crystal & symmetry & experiment & method & remark & E$_{form}$ [eV/atom] \\
\hline
trigonal ordered Sn$_{0.25}$Ge$_{0.75}$Pb$_{2}$ & #156 & - & GGA-PBEsol & - & 0.30 \\
orthorhombic ordered Mg$_{0.25}$Cd$_{0.75}$Te & #38 & - & SCAN+rVV10 & - & -0.57 \\
tetragonal Cl5 Cs2 Sc1 & #123 & - & PET-OMat-S (machine-learned potential) & - & -2.30 \\
NaLiPdF6 & P312 & - & HSE & doubtful: it includes the strain energy of another functional's geometry & -2.16 \\
NaLiHfF6 & P312 & - & r²SCAN & - & -3.67 \\
tetragonal O4 Si1 Zn2 & #121 & O4 Si1 Zn2 (willemite, R-3): formation enthalpy -1644 kJ/mol (298 K) & GGA-PBEsol & - & -2.07 \\
Te4O4SeS3 & Cm & - & r²SCAN & doubtful: it includes the strain energy of another functional's geometry & -0.48 \\
CdGa2SiO6 & R3 & - & optB88-vdW & - & -2.06 \\
tetragonal Au2 Nb1 & #139 & - & MACE-MPA-0 (machine-learned potential) & - & -0.11 \\
tetragonal Ag1 V1 & #129 & - & r²SCAN & - & 0.24 \\
tetragonal Mg1 Sb2 & #98 & - & optB86b-vdW & - & -0.18 \\
orthorhombic B4 Ni3 Rh3 Sc2 & #65 & - & optB88-vdW & - & -0.55 \\
Cd2HgZnSe2S2 & Pmm2 & - & GGA-PBEsol & - & -0.52 \\
B3PAsSb & Cm & - & optPBE-vdW & - & 0.04 \\
cubic Li3 Sb1 Se4 & #215 & - & rSCAN & doubtful: it includes the strain energy of another functional's geometry & -0.84 \\
cubic F6 Pb1 Rb2 Zn1 & #225 & - & r2SCAN+rVV10 & - & -2.78 \\
tetragonal Pd7 V1 & #139 & - & rVV10 & doubtful: it includes the strain energy of another functional's geometry & -0.13 \\
Mg4ZnS2Te2Se & Cm & - & BEEF-vdW & - & -1.08 \\
tetragonal Cu2 In1 Pd1 & #123 & - & r²SCAN & - & -0.21 \\
orthorhombic ordered Zr$_{0.25}$Ti$_{0.75}$N & #47 & - & PBEsol+SOC & doubtful: it includes the strain energy of another functional's geometry & -1.89 \\
cubic Al1 Ir2 Ti1 & #225 & - & PET-OMAD-S (machine-learned potential) & - & -0.93 \\
monoclinic Se4 Sn1 Ti1 & #12 & - & DFT-LDA & doubtful: it includes the strain energy of another functional's geometry & -0.64 \\
cubic Be1 Se4 Zn3 & #215 & - & r2SCAN+D4 & - & -0.85 \\
monoclinic Al6 As4 Ga1 N3 & #12 & - & HSE & - & -0.44 \\
tetragonal Ga2 Nb3 & #127 & - & optB88-vdW & doubtful: it includes the strain energy of another functional's geometry & -0.32 \\
orthorhombic In2 La3 & #71 & - & rMS-RPBEl & doubtful: it includes the strain energy of another functional's geometry & -0.49 \\
monoclinic Al1 Sc2 Zn3 & #8 & - & GGA-PBEsol & - & -0.41 \\
monoclinic In4 N3 P1 & #6 & - & GGA-PBEsol & - & 0.06 \\
orthorhombic As1 Mn2 N1 Sr1 & #63 & - & r²SCAN & - & -0.88 \\
cubic Cu4 Hf1 Li1 & #216 & - & GGA-PBEsol & - & -0.10 \\
WNi3In2 & P4/mmm & - & HSE & - & 0.03 \\
tetragonal Ag2 S4 Si1 Zn1 & #82 & - & AM05 & - & -0.46 \\